First-principles data

metal-ferroelectric-metal stack of (111)-oriented Pca2_1 Hf₀.₅Zr₀.₅O₂ and Rh(111) electrodes at zero bias, idealized single-domain stack with sharp interfaces, ordered alloy film of 6 cation planes, its in-plane lattice imposed on cubic close-packed Rh, polarization taken as the change from cubic fluorite
functional: LDA on r2SCAN+rVV10 geometries
remark: not checked against measurements
out-of-plane electric field Ez inside the film (negative if antiparallel to P): 0.6 MV/cm

porous OSG low-k dielectric (SiCOH) with Si:CH3 = 3:2 (represented by Si₂₇C₁₈O₄₅H₅₄), one CH4 molecule, lowest-energy interstitial site of one cell, centre 2.82 Å from the nearest pristine host atom, shortest nonbonded contact H···H 2.53 Å, static configuration
functional: r2SCAN+rVV10
remark: the glass is a bond-switching model
highest harmonic frequency of the guest (host atoms fixed): 3140 cm-1
2nd highest guest harmonic frequency in the frozen-host approximation: 3130 cm-1
3rd highest guest harmonic frequency in the frozen-host approximation: 3120 cm-1
4th highest guest harmonic frequency in the frozen-host approximation: 3010 cm-1
5th highest guest harmonic frequency in the frozen-host approximation: 1540 cm-1
6th highest guest harmonic frequency in the frozen-host approximation: 1540 cm-1

cubic copper (Fm3̄m, no. 225), substitutional arsenic
functional: r²SCAN
ΔV_rel, 216-site supercell: 5.1 Å^3
distance from the point-defect atom to the closest copper atom: 2.57 Å
QTAIM charge of the As defect atom: -0.38 e

cubic boron arsenide, gallium replacing boron, charge state q = 0
functional: r2SCAN + T-matrix and Boltzmann transport
remark: this method missed its lab check
defect density threshold for 10% suppression of κph at T = 300 K: 5.6e+17 per cm³
defect density threshold for 50% suppression of κph at T = 300 K: 6.4e+18 per cm³

(Al + Ta)-doped rutile TiO₂ (8-f.u. cell, Ti sites substituted with 1 Al and 1 Ta), lowest-energy arrangement considered, (101) film with in-plane lattice parameters fixed to those of MoO₂, SG P1, axes as in ideal rutile
functional: LDA
remark: not checked against measurements; for one orientation of the dopants; undoped rutile TiO2 comes out much too soft; includes local shifts around the defects
polar displacement parallel to a averaged over titanium sites: 0.034 Å
average b-axis polar displacement of titanium atoms: 0.000 Å
average polar displacement of Ti along c: 0.019 Å
ionic polarization calculated from formal charges: 4.6 μC cm⁻²

InGaZnO₄ (amorphous, low density, 5.24 g/cm³), O atom (neighbours Ga at 1.87 Å (which has 4 O), Ga at 1.88 Å (3 O), In at 2.12 Å (5 O); 3.14 Å from the defect) at an O vacancy holding one H (charge 0; as H on metal; the missing O was bonded to 1 Ga and 2 Zn; nearest metals Ga at 1.8 Å, Zn at 1.9 Å, Zn at 2.1 Å, Zn at 2.8 Å and Zn at 3.8 Å)
functional: r²SCAN
remark: a learned potential made the glass; it may ionize in a larger cell; this form is never the stable one in HSE06
Ns↑ − Ns↓ in the atom's PAW sphere: 0.005 electrons
p spin population ρp inside the atom's PAW sphere: 0.023 electrons

SiClF₃ on CsCl-structured RuSi(110), mixed Ru/Si termination
functional: r2SCAN+rVV10//rev-vdW-DF2
remark: the same calculation in rev-vdW-DF2 missed its lab check
surface binding energy of the adsorbate, Eb (negative if bound): -0.33 eV
ΔE_form (ref. HF(g), SiH₄(g), HCl(g), H₂(g)): -5.31 eV

decomposition of surface-bound AlHCl to surface-bound AlH and chlorine adatom on Mo(110)
functional: rev-vdW-DF2
remark: this method puts whole depositions too far uphill
reaction energy for separately adsorbed reactants and products: -0.18 eV

substrate-free ZrO₂ film 8 cation layers thick, cut parallel to the (110) plane of the cubic Fm-3m crystal, adsorbate-free
functional: r2SCAN+rVV10
remark: not checked against measurements; the film left that phase as it relaxed, and what it became depends on the search
surface excess energy per unit area relative to the parent crystal, averaged over both sides: 1.547 J/m²
relative energy ΔE referenced to monoclinic P21/c bulk: 578.7 meV per cation
absolute vacuum-level difference between the two surfaces: 0.00 eV

amorphous In-Ga oxide (In:Ga = 1:1), O atom (bonded to 1 In and 2 Ga; 2.89 Å from the defect) at interstitial H (charge +1; as a hydroxyl; nearest metals Ga at 2.3 Å, Ga at 2.3 Å, Ga at 2.5 Å, Ga at 2.9 Å and In at 3.2 Å)
functional: r²SCAN
remark: not checked against measurements; a learned potential made the glass; without the cell's charged background, about 0.2 eV higher per unit of positive charge; with the core hole its sign may differ
ΔEB(O 1s, initial state) with respect to the pristine-film O average: 0.07 eV
change in the atom's initial-state O 1s binding energy on introducing the defect: 0.76 eV

aniline adsorbed on dried amorphous SiO2, with strained, exposed Si and 1.4 free OH per nm², non-dissociative adsorption, θ = 0.69 nm⁻²
functional: HSE06-D3//r2SCAN+rVV10
remark: the same calculation in r2SCAN+rVV10 missed its lab check; one small patch, and a learned potential made the glass; the surface is metastable, as it has a lower form
adsorption energy, negative when adsorption is favourable: -1.85 eV

gaseous AsHBr, name: bromohydridoarsenic
functional: binary-encounter-Bethe (BEB) theory on Hartree-Fock orbitals with an ωB97M-V threshold
remark: not checked against measurements
maximum total EI cross section: 8.50 Å²
electron energy E_max at peak ionization cross section: 58 eV

hydrogen-terminated 4H-SiC(0001) surface with one H bonded to each topmost Si, reaction Si-H* + SiMe3(NMe2) → Si-NMe2* + SiHMe3 (SiMe3(NMe2) = (dimethylamino)trimethylsilane), cell footprint 0.98 nm²
functional: r2SCAN+rVV10
remark: not checked against measurements; on the hexagonally stacked one of this polytype's two terraces
reaction energy from the separated reactants to the adsorbed products: 0.06 eV
reaction energy including product desorption, relative to the separated reactants: 0.35 eV
energy of desorption of the volatile product: 0.30 eV

gas-phase Cl-loss channel [TaFCl₄]⁺ → [TaFCl₃]⁺ + Cl
functional: ωB97M-V//ωB97X-D3(BJ)
remark: not checked against measurements
fragmentation energy at 0 K: 0.59 eV

rock-salt titanium nitride, antimony replacing titanium
functional: PBEsol
remark: not checked against measurements
one third of the trace of the isotropic elastic dipole tensor, Tr(P)/3 (positive if the defect expands the lattice): 15.9 eV

electron-attachment-induced fragmentation of vapor-phase MoS₃ into MoS₂⁻ and neutral S
functional: CCSD(T)//ωB97X-D3(BJ)
remark: not checked against measurements; a large triples correction
thermochemical threshold Eth(0 K): 1.77 eV

tetragonal copper dialuminide (I4/mcm, no. 140), bound S–vacancy pair, with the vacancy on the Al site,, sulfur with 4 Al and 2 Cu in its coordination shell
functional: r²SCAN
energy quantum of the softest of the three localised sulfur vibrations with the host held fixed: 26 meV
second-lowest of the three local vibrational mode energies of S (host atoms fixed): 28 meV
energy of the highest of the three local vibrational modes of S in a frozen host lattice: 32 meV

orthorhombic Ni₅Al₃ (Cmmm, no. 65), jump of one matrix nickel atom into an adjacent vacant nickel site, 2.6 Å hop from Ni 2a to Ni 4h, jump vector (0.28, 0, 0.5) in fractional coordinates, a < b
functional: LAK + a wind-force scattering model
remark: the same calculation in r2SCAN missed its lab check; its sign is often wrong in transition metals
K (= Z*w·ρ, j ∥ jump direction, negative along the electron flow): -50 μΩ·cm

surface decomposition of Al(C₂H₅)Br₂* to Al(C₂H₅)Br* + Br* on the Al termination of Al₃Ta(110)
functional: RPBE//rev-vdW-DF2
remark: no saddle was found on the path; the top lies below the separated reactants or products
peak energy of the proposed reaction pathway with respect to the adsorbed reactant: 0.28 eV
Ea,app along the proposed path (gas-phase reactant as reference): -0.88 eV

Pt2 cluster adsorbed on the bare WC(0001) surface with W termination, lowest-energy structure found, unreacted with the surface
functional: r2SCAN+rVV10
remark: this method missed its lab check
energy per atom to break the cluster up completely into isolated adatoms on the surface: 0.02 eV
adatom detachment energy (one atom, final state an isolated adatom): 0.05 eV
energy per metal atom referenced to the bulk phase of the metal: -0.61 eV
per-atom atomisation energy of the adsorbed cluster into gas-phase atoms, leaving the clean slab: 6.72 eV

gas-phase dissociation Mo(CO)(CNMe)⁺ → Mo(CNMe)⁺ + CO, CNMe: methyl isocyanide
functional: ωB97M-V//ωB97X-D3(BJ)
remark: not checked against measurements
fragmentation energy at 0 K: 1.08 eV

(110) 180° DW in polar Pca21-phase Hf₀.₅Zr₀.₅O₂, with the tetragonal pattern kept and the polar layers shifted by half a cell, cations ordered in planes that alternate along c
functional: r²SCAN
remark: not checked against measurements
EDW: 361.6 mJ/m²
barrier for the whole wall to move one step, with oxygen staying in its cation tetrahedron: 24.9 mJ/m²
ΔP across the domain wall with O confined to its cation tetrahedron: 103.7 μC cm⁻²

a-Al₂O₃, one N2 molecule, at the TS in the bottleneck ring (5 Al, 5 O) of one supercell, centered 1.66 Å from the nearest atom of the undistorted network, nearest contact 2.02 Å (N–Al)
functional: r2SCAN+rVV10
remark: a learned potential made the glass; bonds of the glass change; for the intact gas, which may also react with the glass; the gas is partly an ion, which semilocal DFT favours; a lower path may be missing
highest harmonic frequency of the guest (host atoms fixed): 2170 cm-1
2nd highest guest harmonic frequency in the frozen-host approximation: 540 cm-1
3rd highest guest harmonic frequency in the frozen-host approximation: 470 cm-1
4th highest guest harmonic frequency in the frozen-host approximation: 380 cm-1
5th highest guest harmonic frequency in the frozen-host approximation: 370 cm-1

vacancy-compensated Mg-doped HfO₂ (monoclinic, P21/c) with 3.12% Mg on cation sites and 1.56% vacancies on O sites, +3% biaxial strain relative to the polar phase's (111) plane, lowest-energy orientation for this phase, one Hf₃₁MgO₆₃ SQS cell
functional: HSE06 on r2SCAN+rVV10 geometries
remark: not checked against measurements
theoretical bandgap energy (counting any defect levels): 5.48 eV